Crystal  Symmetry  Functional  Result
tetragonal At1 Ba2 Br1 F2  P4mm  r²SCAN+rVV10  average Ba Bader charge 1.61 e; average At Bader charge -0.71 e; average Br Bader charge -0.80 e; average F Bader charge -0.86 e
orthorhombic Pr1 Pt1 Sn1  Pnma  r2SCAN meta-GGA  second-order elastic constant C11 157 GPa; second-order elastic constant C12 58.6 GPa; second-order elastic constant C13 71.4 GPa; second-order elastic constant C22 174 GPa; second-order elastic constant C23 104 GPa; second-order elastic constant C33 162 GPa